First-principles data

interstitial H near the interface of HfO2 on GaAs(110), 6.2 Å into the GaAs from interface 2, the lower (110) face of GaAs against HfO2, bonded to 1 As + 1 Ga at charge +1, bonded to 1 Ga at charge -1; HSE (remark: one site in one model; a metastable level; this method missed its lab check; includes rebonding); defect transition level above the valence band of GaAs for charge 0 → -1, without lattice relaxation after the transition: 1.82 eV; lattice relaxation energy following the vertical 0 → -1 transition: 1.47 eV; total mass-weighted displacement, 0/-1: 10.1 amu^½ Å